{"formula": "GaSi2Sb", "sg": "P-42_1m", "xc": "r2SCAN+rVV10", "net magnetic moment μ [μB/atom]": 0.0}
{"formula": "ScNbF7", "sg": "C2/m", "xc": "r2SCAN+rVV10", "net magnetic moment μ [μB/atom]": 0.0}
{"formula": "ZrOs3", "sg": "Pm-3m", "xc": "DFT (r2SCAN)", "net magnetic moment μ [μB/atom]": 0.0}
{"formula": "PtCu2P2", "sg": "P-1", "xc": "r2SCAN+rVV10", "net magnetic moment μ [μB/atom]": 0.0}
{"formula": "BiZn2RhO5", "sg": "Cmmm", "xc": "r2SCAN+rVV10", "net magnetic moment μ [μB/atom]": 0.0}
{"formula": "AcAgCdSb2", "sg": "P3m1", "xc": "r2SCAN+rVV10", "net magnetic moment μ [μB/atom]": 0.0}
{"formula": "CaSn(CO3)2", "sg": "P-1", "xc": "DFT (r2SCAN)", "net magnetic moment μ [μB/atom]": 0.0}
{"formula": "Sr3Al5P", "sg": "Pmmn", "xc": "DFT (r2SCAN)", "net magnetic moment μ [μB/atom]": 0.0}
{"formula": "LiLu(NO3)3Cl", "sg": "P1", "xc": "hybrid DFT (HSE06)", "net magnetic moment μ [μB/atom]": 0.0}
{"formula": "TiNb2Fe6Sn3", "sg": "Immm", "xc": "DFT (r2SCAN)", "net magnetic moment μ [μB/atom]": 0.0}
{"formula": "Al3Si4Sb3", "sg": "Imm2", "xc": "r2SCAN+rVV10", "net magnetic moment μ [μB/atom]": 0.0}
{"formula": "SnSi5", "sg": "I-4m2", "xc": "DFT (r2SCAN)", "net magnetic moment μ [μB/atom]": 0.0}
{"formula": "BaCaSn2Sb4", "sg": "P4/mcc", "xc": "DFT (r2SCAN)", "net magnetic moment μ [μB/atom]": 0.0}
{"formula": "Mn2WGa", "sg": "Fm-3m", "xc": "r2SCAN+rVV10", "net magnetic moment μ [μB/atom]": 1.3}
{"formula": "ErH2(BH4)", "sg": "Pban", "xc": "r2SCAN+rVV10", "remark": "4f moments left out", "net magnetic moment μ [μB/atom]": 0.0}
{"formula": "CaAl2O4-II", "xc": "DFT (r2SCAN)", "net magnetic moment μ [μB/atom]": 0.0}
{"formula": "DyPtAu", "sg": "Pnma", "xc": "DFT (r2SCAN)", "remark": "4f moments left out", "net magnetic moment μ [μB/atom]": 0.0}
{"formula": "KBa3PbBi", "sg": "Pmc2_1", "xc": "r2SCAN+rVV10", "net magnetic moment μ [μB/atom]": 0.0}
{"formula": "CdSn3As2", "sg": "P3m1", "xc": "r2SCAN+rVV10", "net magnetic moment μ [μB/atom]": 0.0}
{"formula": "Hf3P4", "sg": "C2/m", "xc": "r2SCAN+rVV10", "net magnetic moment μ [μB/atom]": 0.0}
{"formula": "Mn2Sc2S5", "sg": "Cm", "xc": "r2SCAN+rVV10", "net magnetic moment μ [μB/atom]": 0.0}
{"formula": "Zn2Au2O3", "sg": "I4_1/amd", "xc": "DFT (r2SCAN)", "net magnetic moment μ [μB/atom]": 0.0}
{"formula": "Ir2FeAl", "sg": "P4/mmm", "xc": "DFT (r2SCAN)", "net magnetic moment μ [μB/atom]": 1.1}
{"formula": "CaLa2ZrSe6", "sg": "Pnnm", "xc": "DFT (r2SCAN)", "net magnetic moment μ [μB/atom]": 0.0}
{"formula": "Mn3FeIr2", "sg": "Amm2", "xc": "DFT (r2SCAN)", "net magnetic moment μ [μB/atom]": 0.0}
{"formula": "MgCoS2", "sg": "R3m", "xc": "r2SCAN+rVV10", "net magnetic moment μ [μB/atom]": 0.0}
{"formula": "TmHf3O3N3", "sg": "I2_13", "xc": "DFT (r2SCAN)", "remark": "4f moments left out", "net magnetic moment μ [μB/atom]": 0.0}
{"formula": "CrHf7N4", "sg": "Pm", "xc": "DFT (PBEsol)", "net magnetic moment μ [μB/atom]": 0.0}
{"formula": "La2NbO4", "sg": "Cm", "xc": "DFT (r2SCAN)", "net magnetic moment μ [μB/atom]": 0.0}
{"formula": "Mn4Fe3Sb3", "sg": "R3m", "xc": "r2SCAN+rVV10", "net magnetic moment μ [μB/atom]": 1.9}
{"formula": "BaNiO2", "sg": "P4/nmm", "xc": "r2SCAN+U", "net magnetic moment μ [μB/atom]": 0.0}
{"formula": "CuGaS2", "sg": "I4/mcm", "xc": "DFT (r2SCAN)", "net magnetic moment μ [μB/atom]": 0.0}